Simulation summary

Within r²SCAN+rVV10, 2L-CaHCl is found to have a work of separation of 0.403 J/m², a shear stiffness of 72.1 GPa/nm and a gap between the layers' outermost nuclei of 2.17 Å.
Within r²SCAN+rVV10, R-3 ZnPtF6(01-12) on Pbca HfO2(010) is found to have a work of separation of 1.56 J/m², a shortest distance across of 1.93 Å and an interface dipole of 1.25 eV.
P-6m2 ZrTe(10-10) on Fm-3m Cu(100), fit 4 was studied in r²SCAN+rVV10, where its work of separation equals 1.22 J/m², its shortest distance across equals 2.49 Å and its contact potential equals 0.00485 eV.
a cubic SrHg(110)/NiAs-type RhTe(10-10) junction was studied in r²SCAN+rVV10, where its work of separation equals 1.75 J/m², its shortest distance across equals 3.16 Å and its contact potential equals -2.01 eV.
Within r²SCAN+rVV10, a P-AuBr(001)/tetragonal BaTiO<sub>3</sub>(100) junction is found to have a work of separation of 0.444 J/m², a shortest distance across of 2.85 Å and an interface dipole of 1.44 eV.
Within r²SCAN+rVV10, a cubic AgBr(100)/cubic Ge(100) junction, lattice match 3 is found to have a work of separation of 0.748 J/m², a shortest distance across of 2.46 Å and an interface dipole of 0.488 eV.
Within r²SCAN+rVV10, a trigonal Sb<sub>2</sub>Te(0001)/bcc Mo(111) junction is found to have a work of separation of 2.88 J/m², a shortest distance across of 2.77 Å and a contact potential of 0.678 eV.
Within r²SCAN+rVV10, a cubic MgAu(110)/bcc W(110) junction is found to have a work of separation of 3.50 J/m², a shortest distance across of 2.79 Å and a contact potential of -0.777 eV.
a fcc Ag(111)/cubic Pd<sub>3</sub>Sn(111) junction was studied in r²SCAN+rVV10, where its work of separation equals 2.58 J/m², its shortest distance across equals 2.84 Å and its contact potential equals -0.118 eV.
Ga-terminated 211 MAX-structured Ti<sub>2</sub>GaC(0001) covered by W(110) was studied in r²SCAN+rVV10, where its work of separation equals 4.72 J/m², its work of adhesion (at most twice the metal's surface energy) equals 4.72 J/m², its contact angle equals 78.0 degrees and its spacing equals 2.12 Å.
Within r²SCAN+rVV10, a cubic LuPd(110)/fluorite CaF<sub>2</sub>(111) junction (remark: this method failed a lab check: work of separation) is found to have a work of separation of 0.969 J/m².
a cubic Lu<sub>2</sub>O<sub>3</sub>(110)/rhombohedral Ga<sub>7</sub>Te<sub>10</sub>(01-12) junction was studied in r²SCAN+rVV10, where its work of separation equals 0.940 J/m², its shortest distance across equals 1.87 Å and its interface dipole equals -1.84 eV.